{"compound": "Sc4BiN2S", "space_group": "#187", "method": "r2SCAN meta-GGA", "DOS(EF) (with SOC) [per eV per atom]": 0.53}
{"compound": "La4SnP2", "space_group": "Cmcm", "method": "r2SCAN+rVV10", "rigidity modulus [GPa]": 27.6, "tensile modulus [GPa]": 71.8, "ν": 0.30, "density ρ [g/cm^3]": 5.56, "bulk modulus B [GPa]": 59.4, "universal anisotropy index A^U": 0.68}
{"compound": "Sn4Al2La3", "space_group": "#12", "method": "r2SCAN meta-GGA", "remark": "metallic, and in good metals electrons carry most of the heat", "K/G": 2.87, "longitudinal sound velocity [km/s]": 3.67, "transverse speed of sound [km/s]": 1.79, "average sound speed v_avg [km/s]": 2.01, "Debye temperature [K]": 198, "κ_min [W/(m·K)]": 0.44}
{"compound": "Ru12La2As7", "space_group": "#174", "method": "r2SCAN meta-GGA", "maximum ρλ over the transport axes [×10⁻¹⁶ Ω m²]": 76.3}